| compound | symmetry | case | functional | result | experiment |
|---|---|---|---|---|---|
| cobalt (Co) | Fm-3m | - | PBEsol | a-axis lattice constant 3.475 Å; density 9.329 g cm⁻³; nearest-neighbor distance averaged over all atoms 2.457 Å; mean nearest-neighbour (NN) distance of cobalt for a coordination number of 12 2.457 Å | a = 3.54 Å (fcc, 298 K), density 8.8 g/cm³ (fcc, 298 K) |
| gamma-germanium nitride | - | - | PBE | mean atomic volume 10.3 Å3/atom | - |
| (100) Sn₆Ge₃PbSi₂ surface | C2 | 13.3 Å thin film | RPBE | work function Φ 4.28 eV | - |
| titanium monohydride (TiH) | Fm-3m | neutral Ti vacancy defect (Vac_Ti), 54-atom simulation cell, H-rich chemical potentials | PET-OMat-S (machine-learned potential) | energy of formation 0.52 eV | - |